DFT results

At the DFT-r2SCAN level, hydrogen in an interstitial position in Ti3Se (space group Cmcm, #63) shows a H–host binding energy for a single guest atom of 0.63 eV, a partial atomic volume of a single added H atom of 0.5 Å^3 and a change in total magnetic moment of the cell on adding one H atom of 0.00 μ_B.
According to DFT-r2SCAN, hydrogen in an interstitial position in Bi2Mg4O9 (space group P-3c1, #165) (remark: may include the filling of a band) has a H–host binding energy for a single guest atom of 0.28 eV.